First-principles data

GGA-PBE run on tungsten trisulfide in Pm-3m finished: density = 4.531 g/cm³, mean nearest-neighbour distance = 2.341 Å, lattice constant a = 4.682 Å, shortest W nearest-neighbor distance = 2.341 Å
PET-OMAD-S (machine-learned potential) run on ScIn3Al2N6 in Cm, +1.2% shear, axes [100] and [010] finished: ΔE vs. the undeformed cell = 0.338 meV per atom, τ_shear = 0.674 GPa
GGA-PBE run on CaCu5-type lanthanum pentanickel finished: total magnetic moment per atom = 0.16 μB/atom
r²SCAN run on HfVN2 in P4/mmm (remark: doubtful) finished: formation energy from the elements = -1.65 eV atom⁻¹